With G0W0 from r²SCAN, we obtain for Cu6Be6Zn in I4/mmm (start: r²SCAN) a τe at 2 eV (G₀W₀) of 13.7 fs, an inelastic mean free path (IMFP) of 2 eV electrons from G₀W₀ of 15.9 nm, a G0W0 quasiparticle lifetime of holes 2 eV below the Fermi level of 11.8 fs, a hole λ_inel (2 eV, G₀W₀) of 6.2 nm and an inelastic mean free path (IMFP) of 5 eV electrons from G₀W₀ of 3.2 nm. Calculations on Cu3Au-type TiZn3 (start: r²SCAN) with G0W0 from r²SCAN yield a τe at 2 eV (G₀W₀) of 4.5 fs, an inelastic mean free path (IMFP) of 2 eV electrons from G₀W₀ of 1.1 nm, a G0W0 quasiparticle lifetime of holes 2 eV below the Fermi level of 3.6 fs, a hole λ_inel (2 eV, G₀W₀) of 3.2 nm and an inelastic mean free path (IMFP) of 5 eV electrons from G₀W₀ of 0.9 nm. With G0W0 from r²SCAN, we obtain for C2V3Zn in P6_3/mmc (start: r²SCAN) a τe at 2 eV (G₀W₀) of 3.3 fs, an inelastic mean free path (IMFP) of 2 eV electrons from G₀W₀ of 0.5 nm, a G0W0 quasiparticle lifetime of holes 2 eV below the Fermi level of 4.4 fs, a hole λ_inel (2 eV, G₀W₀) of 1.3 nm and an inelastic mean free path (IMFP) of 5 eV electrons from G₀W₀ of 0.3 nm. With G0W0 from r²SCAN, we obtain for NaS3Y2 in P6_3/mmc (start: r²SCAN) a τe at 2 eV (G₀W₀) of 3.7 fs, an inelastic mean free path (IMFP) of 2 eV electrons from G₀W₀ of 1.7 nm and an inelastic mean free path (IMFP) of 5 eV electrons from G₀W₀ of 0.5 nm. With G0W0 from r²SCAN, we obtain for Al3Ga3In in I4mm a τe at 2 eV (G₀W₀) of 12.2 fs, an inelastic mean free path (IMFP) of 2 eV electrons from G₀W₀ of 17.1 nm, an inelastic mean free path (IMFP) of 5 eV electrons from G₀W₀ of 3.5 nm, a G0W0 quasiparticle lifetime of holes 2 eV below the Fermi level of 10.6 fs and a hole λ_inel (2 eV, G₀W₀) of 13.6 nm. With G0W0 from r²SCAN, we obtain for RhTe2 in Pnma (start: r²SCAN) a τe at 2 eV (G₀W₀) of 6.0 fs, an inelastic mean free path (IMFP) of 2 eV electrons from G₀W₀ of 2.3 nm, a G0W0 quasiparticle lifetime of holes 2 eV below the Fermi level of 6.3 fs, a hole λ_inel (2 eV, G₀W₀) of 1.3 nm and an inelastic mean free path (IMFP) of 5 eV electrons from G₀W₀ of 2.2 nm. With G0W0 from r²SCAN, we obtain for Bi2Sb2Sn in P-3m1 (start: r²SCAN) a τe at 2 eV (G₀W₀) of 10.6 fs, an inelastic mean free path (IMFP) of 2 eV electrons from G₀W₀ of 9.6 nm, a G0W0 quasiparticle lifetime of holes 2 eV below the Fermi level of 20.1 fs, a hole λ_inel (2 eV, G₀W₀) of 13.2 nm and an inelastic mean free path (IMFP) of 5 eV electrons from G₀W₀ of 1.6 nm. Calculations on In4Te3 in R-3m (start: r²SCAN) with G0W0 from r²SCAN yield a τe at 2 eV (G₀W₀) of 12.3 fs, an inelastic mean free path (IMFP) of 2 eV electrons from G₀W₀ of 8.8 nm, a G0W0 quasiparticle lifetime of holes 2 eV below the Fermi level of 10.1 fs, a hole λ_inel (2 eV, G₀W₀) of 5.9 nm and an inelastic mean free path (IMFP) of 5 eV electrons from G₀W₀ of 2.4 nm. Calculations on BiAs in Fm-3m with G0W0 from r²SCAN yield a τe at 2 eV (G₀W₀) of 14.3 fs, an inelastic mean free path (IMFP) of 2 eV electrons from G₀W₀ of 27.0 nm, an inelastic mean free path (IMFP) of 5 eV electrons from G₀W₀ of 3.0 nm, a G0W0 quasiparticle lifetime of holes 2 eV below the Fermi level of 12.3 fs and a hole λ_inel (2 eV, G₀W₀) of 16.2 nm. Calculations on AsPd4Sn in Pnma with G0W0 from r²SCAN yield a τe at 2 eV (G₀W₀) of 8.9 fs, an inelastic mean free path (IMFP) of 2 eV electrons from G₀W₀ of 4.4 nm, an inelastic mean free path (IMFP) of 5 eV electrons from G₀W₀ of 1.7 nm, a G0W0 quasiparticle lifetime of holes 2 eV below the Fermi level of 14.6 fs and a hole λ_inel (2 eV, G₀W₀) of 1.7 nm. With G0W0 from r²SCAN, we obtain for Ir3Si4 in Pnma a τe at 2 eV (G₀W₀) of 17.8 fs, an inelastic mean free path (IMFP) of 2 eV electrons from G₀W₀ of 4.4 nm, an inelastic mean free path (IMFP) of 5 eV electrons from G₀W₀ of 1.6 nm, a G0W0 quasiparticle lifetime of holes 2 eV below the Fermi level of 13.7 fs and a hole λ_inel (2 eV, G₀W₀) of 3.4 nm. Calculations on Cu6Ga6Zr in Immm with G0W0 from r²SCAN yield a τe at 2 eV (G₀W₀) of 12.2 fs, an inelastic mean free path (IMFP) of 2 eV electrons from G₀W₀ of 5.6 nm, an inelastic mean free path (IMFP) of 5 eV electrons from G₀W₀ of 1.5 nm, a G0W0 quasiparticle lifetime of holes 2 eV below the Fermi level of 12.5 fs and a hole λ_inel (2 eV, G₀W₀) of 4.9 nm.